{"formula": "initially bare bixbyite Y2O3(111), after adsorbing 1.5 HF per nm²", "case": "1.94 nm² cell", "xc": "r²SCAN+rVV10", "remark": "from a provisional projection", "ICOHP(H-O), mean for added H bonded to 1 O [eV]": -9.36, "mean ICOBI per H–O bond, added H with 1 O neighbors": 0.82}
{"formula": "a-HfO2 (6.7 OH/nm²) with 1.7 HCl/nm² adsorbed", "case": "1.20 nm² surface cell", "xc": "r²SCAN+rVV10", "remark": "from a provisional projection; one patch of a glass that a learned potential made", "ICOHP(H-O), mean for added H bonded to 1 O [eV]": -9.19, "mean ICOBI per H–O bond, added H with 1 O neighbors": 0.76}